{"formula": "Ru3Pt (100)", "sg": "#44", "case": "6.8 Å film", "xc": "LDA", "electronic DOS in a window of about ±0.2 eV centered on the Fermi energy [states/eV per atom]": 1.302}
{"formula": "PtAuSn8 (100)", "sg": "#21", "case": "9.7 Å film", "xc": "PBEsol", "remark": "doubtful: the cells may differ in a second way, such as a distortion that only some of them made, so their differences needn't come from the stated change", "electronic DOS in a window of about ±0.2 eV centered on the Fermi energy [states/eV per atom]": 0.514}
{"formula": "Ag2In3", "case": "(0001) thin film, about 12 Å thick, with Sb for the outermost In", "xc": "PBEsol", "remark": "doubtful", "electronic DOS in a window of about ±0.2 eV centered on the Fermi energy [states/eV per atom]": 0.454}
{"formula": "Fe2GeSi", "sg": "P21", "case": "(100) surface, 4.6 Å film", "xc": "PBE", "electronic DOS in a window of about ±0.2 eV centered on the Fermi energy [states/eV per atom]": 0.666, "spin polarisation of the electronic states near the Fermi level [%]": -31.42, "maximum local spin moment [μB]": 2.029}
{"formula": "TiPdSi2 (010)", "sg": "#26", "case": "14.3 Å film", "xc": "PBEsol", "electronic DOS in a window of about ±0.2 eV centered on the Fermi energy [states/eV per atom]": 0.590}
{"formula": "AuIn4 (110)", "sg": "#68", "case": "11.1 Å film", "xc": "PBEsol", "remark": "doubtful", "electronic DOS in a window of about ±0.2 eV centered on the Fermi energy [states/eV per atom]": 0.372}
{"formula": "titanium digermanide", "case": "(001) thin film, about 11 Å thick, with Si for the outermost Ti", "xc": "PBE", "electronic DOS in a window of about ±0.2 eV centered on the Fermi energy [states/eV per atom]": 0.408}
{"formula": "TaNbN", "sg": "#129", "xc": "r²SCAN", "electronic DOS in a window of about ±0.2 eV centered on the Fermi energy [states/eV per atom]": 0.549}
{"formula": "Ag4Te3", "sg": "#166", "xc": "PBE+D3(BJ)", "electronic DOS in a window of about ±0.2 eV centered on the Fermi energy [states/eV per atom]": 0.551}
{"formula": "HfMoP2", "sg": "#44", "xc": "PBE", "electronic DOS in a window of about ±0.2 eV centered on the Fermi energy [states/eV per atom]": 0.199, "average vF [10⁵ m/s]": 2.949}
{"formula": "Hf5NbC6 (010)", "sg": "#12", "case": "4.9 Å film", "xc": "PBE", "electronic DOS in a window of about ±0.2 eV centered on the Fermi energy [states/eV per atom]": 0.486}
{"formula": "ScZr3Si4 (100)", "sg": "#44", "case": "9.5 Å film", "xc": "PBE", "electronic DOS in a window of about ±0.2 eV centered on the Fermi energy [states/eV per atom]": 0.708}
{"formula": "W2MoSi6 (001)", "sg": "#12", "case": "4.5 Å film", "xc": "PBE", "electronic DOS in a window of about ±0.2 eV centered on the Fermi energy [states/eV per atom]": 0.552}
{"formula": "HfZrNbN3", "sg": "Imm2", "xc": "PBE", "electronic DOS in a window of about ±0.2 eV centered on the Fermi energy [states/eV per atom]": 0.324}
{"formula": "ordered NiGe0.5Si0.5 (110)", "sg": "#25", "case": "9.0 Å film", "xc": "LDA", "electronic DOS in a window of about ±0.2 eV centered on the Fermi energy [states/eV per atom]": 0.286}
{"formula": "1T-VTe2", "sg": "P-3m1", "case": "sheet, 2 layers", "xc": "PBE+D3(BJ)", "electronic DOS in a window of about ±0.2 eV centered on the Fermi energy [states/eV per atom]": 0.669, "spin polarisation of the electronic states near the Fermi level [%]": -8.55, "maximum local spin moment [μB]": 0.675}
{"formula": "Au3CuSn4 (100)", "sg": "#12", "case": "16.5 Å film", "xc": "PW91", "electronic DOS in a window of about ±0.2 eV centered on the Fermi energy [states/eV per atom]": 0.460}
{"formula": "Ni2CuSn (001)", "sg": "#63", "case": "8.6 Å film", "xc": "LDA", "electronic DOS in a window of about ±0.2 eV centered on the Fermi energy [states/eV per atom]": 0.615}
{"formula": "LaNi2SiGe (110)", "sg": "#107", "case": "6.2 Å film", "xc": "PBEsol", "electronic DOS in a window of about ±0.2 eV centered on the Fermi energy [states/eV per atom]": 0.648}
{"formula": "ordered Ta0.5Nb0.5P (110)", "sg": "#25", "case": "10.5 Å film", "xc": "PBEsol", "remark": "doubtful", "electronic DOS in a window of about ±0.2 eV centered on the Fermi energy [states/eV per atom]": 0.358}
{"formula": "CuSn4", "case": "(110) thin film, about 8 Å thick, with In for the outermost Sn", "xc": "PBEsol", "remark": "doubtful", "electronic DOS in a window of about ±0.2 eV centered on the Fermi energy [states/eV per atom]": 0.427}
{"formula": "TiMoAl4 (001)", "sg": "#12", "case": "18.1 Å film", "xc": "optB88-vdW", "electronic DOS in a window of about ±0.2 eV centered on the Fermi energy [states/eV per atom]": 0.478}
{"formula": "manganese monophosphide", "sg": "#62", "xc": "PBEsol", "electronic DOS in a window of about ±0.2 eV centered on the Fermi energy [states/eV per atom]": 1.054}
{"formula": "TiAl2N3 (010)", "sg": "#59", "case": "8.2 Å film", "xc": "PBEsol", "electronic DOS in a window of about ±0.2 eV centered on the Fermi energy [states/eV per atom]": 0.136}